LiBaMgAuAs2 (space group C2/m)
functional: DFT (PBE)
theoretical density: 5.99 g/cm³
energy relative to competing phases: 67 meV/atom
atomization energy per atom: 3.11 eV per atom

Sr2FeCrO6 (space group C2/m)
functional: r²SCAN+U
theoretical density: 5.48 g/cm³
energy relative to competing phases: 70 meV/atom
DOS(EF): 0.08 per eV per atom